{"formula": "Zr-Cu-Al compound ZrCuAl", "sg": "Imma", "xc": "hybrid DFT (HSE06)", "N(E) within ~0.4 eV of E_F [states/eV per atom]": 0.418, "electron spin polarization in an energy window around E_F [%]": -3.24, "largest local magnetic moment (spin contribution) [μ_B]": 0.780}
{"formula": "Sc₂InTe₂S₂", "sg": "C2/m", "xc": "DFT-PBEsol", "N(E) within ~0.4 eV of E_F [states/eV per atom]": 0.334, "maximum zone-centre phonon frequency ω_max of the modelled cell [cm^-1]": 312.1}